Calculated properties

formula & space group & method & net magnetic moment [μB/atom] \\
\hline
V3Si2O8 & #14 & DFT-HSE06 & 0.00 \\
ZnGa5TiN7 & Cm & DFT-r2SCAN & 0.00 \\
ordered Hg0.5Zn0.5AsP & #14 & DFT-r2SCAN & 0.00 \\
CsSc4S6 & P2/m & DFT-r2SCAN & 0.00 \\